DFT results

B(OH)2–OB(OH)2 + H3O⁺(aq) (B–O acid hydrolysis, B2O3 cluster model) (associative attack at 1 molar etchant, with 3 more water molecules included explicitly) was studied in ωB97M-V/SMD//B3LYP-D4 (remark: this method missed its lab check; probably too high, as the hydronium must stay beside the bond), where its Gibbs energy barrier at 25 °C (largest rise from the reactants or any minimum reached first) equals 62.3 kJ/mol, its log10 of the Eyring rate per bond in s⁻¹ (25 °C, 1 mol/L of etchant) equals 1.9 and its log10 of the second-order Eyring rate constant per bond in L mol⁻¹ s⁻¹ (25 °C, dilute limit) equals 1.9.

Within r2SCAN+rVV10, a 6-atom W cluster on β-Si3N4(10-10) with 4.5 NH2 and 4.5 NH per nm² (lowest form found, unreacted with the surface) (remark: this method missed its lab check; rests on an intact structure that is metastable against reacting with the surface) is found to have an energy per atom relative to the bulk metal of 3.28 eV, a binding energy per atom against free atoms (positive if bound) of 5.08 eV, an energy to split into adsorbed clusters of 4 and 2 atoms of 6.91 eV and an energy to split into adsorbed clusters of 3 and 3 atoms of 7.39 eV.

the third transition state in the aqueous cleavage of the Si-Si bond of SiH2(OH)-SiF3 (a cluster model of silicon) by HF (3 further explicit waters, etchant at 1 mol/L, associative path; at this point: Si-O forms and H transfer) was studied in ωB97M-V/SMD//B3LYP-D4, where its intrinsic atomic orbital charge on the central Si equals 1.44 e and its intrinsic atomic orbital charge on the leaving Si equals 1.36 e.

Within r²SCAN, a Zn atom (bonded to 4 O; 3.67 Å from the defect) at interstitial H (charge -1; as H on metal; nearest metals Zn at 1.6 Å, In at 2.1 Å, Zn at 2.5 Å, Ga at 2.5 Å and Zn at 3.2 Å) in non-crystalline In–Ga–Zn oxide with [In]:[Ga]:[Zn] = 2:1:2 (remark: not checked against measurements; a learned potential made the glass; usually not the lowest form at this charge; includes a lasting rearrangement of the glass; without the cell's charged background, about 0.2 eV higher per unit of positive charge; with the core hole its sign may differ) is found to have an initial-state Zn 1s binding-energy shift (relative to its element's mean in the defect-free film) of 0.19 eV and an initial-state Zn 1s binding-energy shift (relative to the same atom without the defect) of -0.01 eV.

Within GGA-PBEsol, the Mg_In defect in InAs (indium monoarsenide) (defect charge of -1) is found to have a distance from Mg to As (the 4 nearest As) of 2.59 Å.

B on As's site in zinc-blende GaAs (space group F-43m) was studied in r²SCAN, where its Bader charge of the B atom (defect charge -2) equals -0.71 e.

Within transition-state theory on rev-vdW-DF2//r2SCAN+rVV10, the reaction Hf(NMe2)4 → Hf(NMe2)3* + NMe2* (Hf(NMe2)4 = tetrakis(dimethylamido)hafnium) at a full inhibitor layer of acetic acid (bound by AcOH + OH* → C2H3O2* + H2O; 4.1 per nm²), less one molecule per cell, on a-MoO3 with 4.1 OH/nm² (Mo native oxide model) (1.46 nm² slab cell, gas phase at 10 Pa) (remark: not checked against measurements; a structure isn't fully relaxed; from a constrained structure, not a true saddle; its electronic state is in doubt; one patch of a glass that a learned potential made; other bonds change too; the product can fall back, so it assumes a further step that takes 1 s; the reference layer relaxed to a lower form; with estimated vibrations) is found to have a log10 of the net rate per site in s⁻¹, ignoring competing reactions (150 °C) of 3.1, a log10 of the net rate per site in s⁻¹, ignoring competing reactions (250 °C) of -0.6 and a log10 of the net rate per site in s⁻¹, ignoring competing reactions (350 °C) of -3.1.

Within rev-vdW-DF2, CH2CHI adsorbed on the Cu (111) facet is found to have a zero-point energy change on adsorption of 0.01 eV, a net Bader charge on the adsorbate of 0.10 e, a work function change on adsorption (one adsorbate per 0.9 nm²) of -0.78 eV and a highest harmonic wavenumber of the adsorbate of 3128 cm-1.